DFT results

Formula & Symmetry & System & Method & Remark & Result \\
\hline
reaction CrOBr$_3$(g) + e⁻ → CrOBr$_2$⁺(g) + Br(g) + 2e⁻ & - & - & CCSD(T)//ωB97X-D3(BJ) & not checked against measurements; some of this molecule's thresholds have a large triples correction & thermochemical threshold energy at 0 K 11.93 eV \\
isolated neutral Zn–Hg diatomic system & - & pair energy minus the sum of the isolated-atom energies, lowest state found & scalar-relativistic ωB97M-V & not checked against measurements & interaction energy (0.8 Å apart) 504.7 eV; interaction energy (0.9 Å apart) 312.6 eV; interaction energy (1 Å apart) 199.1 eV; interaction energy (1.1 Å apart) 128.8 eV; interaction energy (1.2 Å apart) 83.05 eV; interaction energy (1.3 Å apart) 54.01 eV \\
AlSb & - & Mo on the Al site, each chemical potential set to the energy per atom of the pure element & rev-vdW-DF2 with HSE06 band edges & not checked against measurements & formation energy with Fermi level in mid gap 3.57 eV; most stable charge with Fermi level in mid gap -1 e \\
ferroelectric LiTaO3 & R3c & In on Ta's site & r2SCAN with HSE06 band edges + a polaron self-interaction correction & - & zero phonon line (electron capture at charge -1) 4.03 eV; relaxation energy (electron capture at charge -1) 1.49 eV; mean phonon energy (electron capture at charge -1) 54 meV; lower bound on the Huang Rhys factor (electron capture at charge -1) 27.7; classical barrier to nonradiative capture (electron capture at charge -1) 1.09 eV; emission width at 300 K (electron capture at charge -1) 0.76 eV \\
sellaite (MgF$_2$) & - & As on the F site & G0W0@r2SCAN + r2SCAN relaxation energies & an unsure finite-size correction; the host's gap may be too narrow; not converged with the cell's size; not checked against measurements & transition level above valence band (+3/+2) 5.01 eV; transition level above valence band (+2/+1) 6.53 eV \\
a-HfO$_2$ with an OH site density of 6.7 sites/nm² & - & tetrakis(dimethylamido)hafnium adsorbed on a full inhibitor layer of trimethoxy(propyl)silane (bound by Si(nPr)(OMe)3 + H* → SiC5H13O2* + CH4O; 2.5 per nm²), A = 1.19 nm² per cell & transition-state theory on HSE06-D3(BJ)//r2SCAN+rVV10 & not checked against measurements; one patch of a glass that a learned potential made; with estimated vibrations & log10 of the rate constant of molecular desorption in s⁻¹ (150 °C) 12.1 \\
amorphous In-Ga-Zn-O (In:Ga:Zn = 1:3:2) & - & O atom (bonded to 2 Ga and 1 Zn; 3.62 Å from the defect) at an O vacancy holding two H (charge +2; as one H on metal and a hydroxyl; the missing O was bonded to 2 In and 1 Ga; nearest metals Ga at 1.9 Å, In at 2.1 Å, In at 2.2 Å, Ga at 3.2 Å and Ga at 3.2 Å) & DFT-r2SCAN & such values missed their lab check; a learned potential made the glass & quadrupole coupling C_Q of ¹⁷O 5.36 MHz; field-gradient asymmetry η 0.18 \\
YAl$_3$N$_4$ & #8 & O on the N site, ordered alloy, substitution at a 2a site surrounded by 2 aluminum and 2 yttrium atoms on average 1.99 Å away, atoms exchanged with the pure elemental phases & r2SCAN with HSE06 band edges & a lower state may be missing; not checked against measurements & formation energy with Fermi level in mid gap -3.69 eV; most stable charge with Fermi level in mid gap 1 e \\
amorphous In-Ga oxide (In:Ga = 1:1) & - & O atom (neighbours Ga at 1.86 Å (which has 5 O), In at 2.05 Å (5 O), In at 2.24 Å (6 O)), defect-free, quenched sample 3, 1 eV broadening, energy scale calibrated to ZnO's measured peak & r2SCAN with half a core hole & such values missed their lab check; a learned potential made the glass & onset of the O K-edge absorption (where the cross-section reaches 0.25 Mb) 531.19 eV; centroid of the O K-edge absorption (over 528 to 548 eV) 539.07 eV; peak energy of the O K-edge absorption (1st of 4 peaks) 532.5 eV; peak energy of the O K-edge absorption (2nd of 4 peaks) 534.4 eV; peak energy of the O K-edge absorption (3rd of 4 peaks) 539.9 eV; peak energy of the O K-edge absorption (4th of 4 peaks) 546.2 eV \\
the second intermediate in the aqueous cleavage of the Ga-O bond of Ga(OH)2(H2O)-OSi(OH)3 (a cluster model of a silicate of Ga) by HCl & - & 3 further explicit waters, etchant at 1 mol/L, its parts already together, a path on which the metal first binds the new group; at this point: with the bond whole and a new group other than water on the metal & B3LYP-D4/C-PCM & - & Ga-O distance (bond to the leaving group) 1.947 Å; Ga-Cl distance (new bond) 2.199 Å; angle between the new bond and the bond to the leaving group 107 degrees \\
NH$_2$(ads) → NH(ads) + H(ads) on Ir(211) with a preadsorbed NH density of 9.1 nm⁻² & - & in-plane cell area 1.09 nm² & rev-vdW-DF2 & this method missed its lab check on clean surfaces' barriers; the layer rearranges into a higher form than its reference, and a lower one may exist & activation barrier from the adsorbed reactant 1.17 eV; reverse activation barrier from the separately adsorbed products 0.51 eV; energy of the transition state less that on the clean surface, both relative to the gas 0.93 eV \\
gas-phase dissociative ionization e⁻ + Mn(MeCp)(CO)2 → Mn(MeCp)(CO)⁺ + CO + 2 e⁻ & - & - & ωB97M-V//ωB97X-D3(BJ) & not checked against measurements; a ground state's spin is unsure & thermochemical threshold energy at 0 K 6.99 eV \\